DFT results

α-quartz GeO2, P_Ge–N_O, charge 0, C1 symmetry, atom: the defect's N, with 1 P and 1 Ge as neighbours / r2SCAN / ∠P–N–Ge 129 °